A C atom (in C3H9HfO3; bonded to 3 H and O; one of 3 alike) of the adsorbed product of the step O-H* + Hf(OMe)4 → O-Hf(OMe)3* + MeOH on α-Al2O3 (0001) (hydroxylated, bridging OH: 15.3 nm⁻²) (surface concentration Γ = 0.73 nm⁻²) was studied in r2SCAN ΔSCF on r2SCAN+rVV10 geometries (remark: not checked against measurements; the product may have lower forms), where its binding-energy shift of the C 1s photoemission line relative to C attached to 3 H and one O in gaseous tetramethoxyhafnium equals -1.59 eV, its initial-state part of the C 1s shift (relative to C bonded to 3 H and O in gaseous Hf(OMe)4) equals -0.78 eV and its final-state (screening) part of the C 1s shift (relative to C bonded to 3 H and O in gaseous Hf(OMe)4) equals -0.81 eV.
gaseous SbEt3⁺ (doublet, cation of: triethylantimony) was studied in ωB97X-D3(BJ), where its stockholder (Hirshfeld) charge on Sb equals 0.62 e, its Hirshfeld partial charge of each Et group equals 0.13 e, its Hirshfeld spin density on Sb equals 0.69 and its Hirshfeld spin population on each ethyl ligand equals 0.11.
the reaction CCCC* → CCC* + C* on Ni-terminated δ-Ni2Si(100) (axes b < a < c) was studied in rev-vdW-DF2, where its dTS(C–C) of the breaking bond equals 2.09 Å, its imaginary frequency of the transition state (magnitude, rigid slab) equals 319 cm-1, its q_ads(TS), net Bader charge equals -1.99 e and its ZPVE correction to the forward barrier height equals -0.09 eV.
Within rev-vdW-DF2, a bilayer of WSSe (Se-W-S from the bottom) on MoSe2 midway between AbA BcB and AbA CaC stacking (sites labeled bottom to top, uppercase for anions and lowercase for cations, strained to the same lattice parameter) (remark: not checked against measurements; sensitive to the choice of valence shells) is found to have a relative stacking energy (AbA BcB set to zero) of 14.92 meV per unit cell and an interlayer gap Δz between the interfacial atomic planes of 3.314 Å.
A surface Ga atom (bonded to 3 As, and to C of the adsorbate; 0.1 Å below the adsorbate-free surface's top heavy atom) beside reacted ZnEt2 (split into C2H5Zn (on As) and C2H5 (on Ga)) on clean GaAs(110) (surface concentration Γ = 0.74 nm⁻²) was studied in PBEsol ΔSCF on r2SCAN+rVV10 geometries (remark: its lab check passed, but had no case like this; its calibration, in a metal, may not carry over; other products may be lower), where its Ga 2p3/2 binding energy (referenced to the vacuum level of the adsorbate-free surface, calibrated to one measured line) equals 1121.34 eV.
Within r2SCAN meta-GGA, an O atom (bonded to 1 In and 2 Ga; 2.63 Å from the defect) at interstitial H (charge -1; as H on metal; nearest metals In at 1.8 Å, In at 1.9 Å, Ga at 2.7 Å, Ga at 3.2 Å and In at 3.4 Å) in amorphous 2:2:1 indium-gallium-zinc oxide (remark: not checked against measurements; a learned potential made the glass; usually not the lowest form at this charge; without the cell's charged background, about 0.2 eV higher per unit of positive charge; with the core hole its sign may differ) is found to have an O 1s XPS binding energy shift (initial-state approximation) referenced to the mean of all O sites in the defect-free film of -0.69 eV and a ΔEB(O 1s, initial state) with respect to the same site in the defect-free cell of -0.15 eV.
Within RPBE//rev-vdW-DF2, an adlayer of C6H6 on W(110) (1.14 nm² cell) (remark: not checked against measurements) is found to have a mean adsorption energy (per adsorbate, negative for favorable adsorption) at a surface density of 0.9 nm⁻² of -0.98 eV, a mean adsorption energy (per adsorbate, negative for favorable adsorption) at a surface density of 1.8 nm⁻² of -0.87 eV, a mean adsorption energy (per adsorbate, negative for favorable adsorption) at a surface density of 2.6 nm⁻² of -0.32 eV and a mean adsorption energy (per adsorbate, negative for favorable adsorption) at a surface density of 3.5 nm⁻² of 0.44 eV.
gaseous InCl2(NiPr2) (name: dichloro(diisopropylamido)indium) was studied in r2SCAN-D4//ωB97X-D3(BJ) (remark: not checked against measurements), where its IE_v equals 7.94 eV, its adiabatic ionization energy equals 7.34 eV, its vertical electron affinity equals 0.34 eV, its adiabatic electron affinity (EA_a) equals 1.87 eV and its vertical detachment energy of the anion equals 2.57 eV.
Within DFT (PBEsol), oxygen-deficient Ga-doped rutile TiO2 (2 Ti-site Ga and 1 O vacancy in 8 f.u.) (lowest-energy configuration found, (110) film coherently strained to IrO2, space group P1) (remark: not checked against measurements; for one orientation of the dopants) is found to have a strain energy relative to the unstrained cell of 98.8 meV per formula unit, an average in-plane stress (tensile positive) of 5.4 GPa, an imposed in-plane lattice strain via the basal cell edge (+ = tensile) of -2.65 % and a strain applied to the film plane via the c lattice parameter (tension positive) of 6.28 %.
The reaction C6H6N* + NH3 → aniline + NH2* at a full inhibitor layer of aniline (bound by aniline → C6H6N* + ½ H2; 1.9 per nm²) on Ru (0001), bare (1.57 nm² of surface per supercell) was studied in RPBE//r2SCAN+rVV10 (remark: r2SCAN+rVV10 missed its lab check on layers' densities and losses), where its activation barrier relative to the adsorbed state equals 0.32 eV, its transition-state energy relative to the separated reactants equals 0.23 eV, its ΔE, separated reactants → adsorbed products equals 0.18 eV, its overall reaction energy, separated reactants to separated products equals 0.19 eV and its by-product desorption energy equals 0.01 eV.
Within ωB97M(2)//PBE0-D3(BJ), the gas-phase reaction MoEt6 → MoEt5 + Et is found to have a bond dissociation enthalpy (BDE) at 298 K of 103.1 kJ/mol.
An In atom (neighbours O at 2.11, 2.14, 2.17, 2.23, 2.24 and 2.33 Å; nearest metal Ga at 3.21 Å; 4.48 Å from the defect) at an O vacancy (charge +1; the missing O was bonded to 3 In and 1 Ga; nearest metals In at 1.9 Å, Ga at 2.2 Å, In at 2.7 Å, In at 3.4 Å and In at 3.6 Å) in amorphous 2:1:1 indium-gallium-zinc oxide was studied in r2SCAN meta-GGA (remark: not checked against measurements; a learned potential made the glass; this method's Ga and In couplings were 30 to 70% too small in two measured radicals; the isotropic part lacks core polarization; this form is never the stable one in HSE06), where its isotropic hyperfine interaction with the indium-115 nucleus equals 42.7 MHz, its smallest-magnitude principal value of the ¹¹⁵In hyperfine tensor equals 41.0 MHz, its ¹¹⁵In hyperfine interaction along the principal axis of second-strongest coupling equals 41.6 MHz and its A_max(¹¹⁵In) (hyperfine principal value of largest magnitude) equals 45.5 MHz.